Calculated properties

Task: estimate the r²SCAN (free layers: 2, k points: 12, layers: 4) result for O2 on clean Rh(111) (remark: may be unconverged).
Answer: work function before O2 arrives 5.14 eV